Computed values

Crystal & Symmetry & System & Method & Minimum Ni–Al interatomic distance in charge state +1 [Å] & Minimum Ni–Al interatomic distance in charge state 0 [Å] & Minimum Ni–Al interatomic distance in charge state -1 [Å] \\
\hline
AlSb & F-43m & interstitial Ni & DD-RSH-CAM & 2.62 & 2.56 & 2.49 \\